Computed values

When a Ca-for-Al substitution adjacent to a missing N atom (Ca_Al–V_N) in wurtzite AlN [P6₃mc] (charge +1, spin 1/2, about Cs symmetry, nucleus: Al with 4 N at 1.87 to 1.93 Å, 2.97 Å from the atom with the most spin, mean of 2 alike) is calculated with PBEsol on HSE06 geometries (remark: the sign means little, as η is near 1), the quadrupole coupling constant CQ(²⁷Al) is 3.41 MHz.